| formula | system | method | remark | result |
|---|---|---|---|---|
| zinc-blende SiGe | P-vacancy pair (P$_{\mathrm{Ge}}$–v$_{\mathrm{Si}}$), an ordered alloy, charge -1, spin 1, about C3v symmetry, nucleus: Si with 4 Ge at 2.40 Å, 6.17 Å from the atom with the most spin, mean of 3 alike | DD-PBE0 on HSE06 geometries | the ground state is unsure | integrated spin magnetization in the atom's Voronoi volume 0.012 electrons |
| glassy InGaZnO$_{4}$ | O atom (bonded to 1 Ga and 3 Zn; 3.38 Å from the defect) at interstitial H (charge +1; as a hydroxyl; nearest metals Zn at 2.4 Å, In at 2.7 Å, In at 2.9 Å, Zn at 2.9 Å and In at 2.9 Å) | r²SCAN | not checked against measurements; a learned potential made the glass; includes a lasting rearrangement of the glass; without the cell's charged background, about 0.2 eV higher per unit of positive charge; with the core hole its sign may differ | O 1s BE shift (initial state only) vs. mean O BE of the defect-free film 0.12 eV; defect-induced initial-state shift in the O 1s binding energy of the same atom -0.35 eV |
| CH$_{3}$OH/Ru(0001) adsorption system | - | r²SCAN+rVV10//rev-vdW-DF2 | the same calculation in rev-vdW-DF2 missed its lab check | adsorption energy, with more negative values meaning stronger binding -0.92 eV; energy of formation from CH$_{4}$(g), H$_{2}$O(g) and H$_{2}$(g) 0.36 eV |
| the aqueous cleavage of the Si-O bond of Si(OSiH3)(OH)F-OSiH3 (a cluster model of SiO2) by HF | 3 further explicit waters, etchant at 1 mol/L, associative path | PBE0-D3(BJ)/SMD//B3LYP-D4 | this method missed its lab check | Gibbs free energy of the reactant complex relative to the separated reactants at 25 °C 18.2 kJ/mol; relative Gibbs free energy of TS1 (Si-F bond forming and 2 H transfers, 25 °C, separated reactants set to zero) 48.2 kJ/mol; relative Gibbs energy of intermediate 1 (adduct, 25 °C, separated reactants = 0) 27.5 kJ/mol; G(TS2) − G(separated reactants) for H transfer at 25 °C 37.3 kJ/mol; Gibbs free energy change from the separated reactants to the second intermediate, an adduct, at 25 °C 39.5 kJ/mol; G(TS3, Si-O breaking) − ΣG(isolated reactants) at 25 °C 48.7 kJ/mol |
| gaseous CuCl(PMe3)⁻ | doublet, anion of: chloro(trimethylphosphine)copper | ωB97X-D3(BJ) | the ion is at best metastable | Cu partial atomic charge (Hirshfeld) -0.35 e; Cl partial atomic charge (Hirshfeld) -0.56 e; Hirshfeld charge on the trimethylphosphine ligand -0.09 e; Hirshfeld N$_{α}$ − N$_{β}$ for the Cu atom 0.80; Hirshfeld N$_{α}$ − N$_{β}$ for the Cl atom 0.03; PMe3 Hirshfeld spin population 0.17 |
| otherwise H-covered Ge(001)-2×1 under −1.5% in-plane strain | reaction Cl* + H* → HCl(g) (recombinative desorption) at the two atoms of one dimer (Ge-Cl and Ge-H), cell cross-section 2.48 nm² parallel to the surface | r²SCAN+rVV10 | this method missed its lab check on barriers | ΔE‡ 1.79 eV; backward barrier from the adsorbed products 0.00 eV; overall kinetic barrier for reaction and desorption (largest cumulative climb between any state and a later one) 2.11 eV |
| amorphous MoO$_{3}$, OH coverage 4.1 nm⁻² (native MoOx model) | H2 adsorbed on a full inhibitor layer of (dimethylamino)trimethylsilane (bound by SiMe3(NMe2) + H* → SiC3H9* + C2H7N; 2.7 per nm²), 1.46 nm² surface unit cell, gas-phase pressure of 10 Pa | transition-state theory on r²SCAN+rVV10 | this method missed its lab check on layers' densities and losses; one patch of a glass that a learned potential made | log10(equilibrium coverage) of the molecularly adsorbed species at 250 °C, as a fraction of sites and with reactions neglected -9.3 |
| wurtzite GaN alloyed with Gd at 33.3% of the cation sites | (0001) film, +1% biaxial strain, one Ga$_{32}$Gd$_{16}$N$_{48}$ SQS, single-domain | r²SCAN+rVV10 | not checked against measurements | elastic modulus C11 220 GPa; elastic modulus C12 118 GPa; elastic modulus C13 111 GPa; elastic modulus C33 216 GPa; elastic modulus C44 62 GPa |
| organosilicate glass (SiCOH) with 25% of the bridging O atoms replaced by CH$_{2}$ (Si$_{32}$C$_{16}$O$_{48}$H$_{32}$ supercell) | one NO molecule, bottleneck of one cell, ring = 7 Si + 7 O, d(bottleneck center–nearest atom) = 2.4 Å in the unperturbed host, guest–host d$_{min}$ = 2.57 Å for N···O | r²SCAN+rVV10 | the glass is a bond-switching model; the search can miss sites where the gas takes an electron or reacts | jump distance 4.8 Å; largest shift in position of a glass atom from before to after the hop 0.2 Å; single-hop migration barrier from the shallower site (coarser settings) 0.41 eV; E$_{TS}$ − E(deeper site) for that single hop at coarser settings 0.52 eV |
| In-Ga-Zn oxide (amorphous, 1:3:6 metal atomic ratio) | Zn atom (neighbours O at 1.91, 2.04 and 2.08 Å; nearest metal Zn at 2.58 Å; 2.01 Å from the defect) with the most spin in its sphere at an O vacancy holding one H (charge 0; as H on metal; the missing O was bonded to 4 Zn; nearest metals Zn at 2.0 Å, Zn at 2.0 Å, Zn at 2.0 Å, Zn at 2.2 Å and Zn at 3.2 Å) | LAK on r²SCAN geometries | a learned potential made the glass; it may ionize in a larger cell; this form is never the stable one in HSE06 | local s spin magnetization inside the PAW sphere 0.094 electrons; p-orbital spin population in the atom's PAW sphere 0.068 electrons; d-orbital spin population in the atom's PAW sphere -0.001 electrons |
| zinc blende AlN with B on 2.08% of the cation sites | stress-free, one quasi-random Al47BN48 cell | PBEsol | the same calculation in HSE06 missed its lab check | calculated bandgap energy (counting any defect levels) 3.2 eV |
| SiH$_{4}$* dissociation to SiH$_{3}$* + H* on Cl/Rh(111) with 7.0 Cl atoms/nm² | 1.01 nm² of surface per periodic cell | RPBE//rev-vdW-DF2 | not checked against measurements; an adsorbed state may be short-lived; it may split as it lands | reaction energy relative to isolated adsorbed species, without coadsorbate interactions 0.00 eV |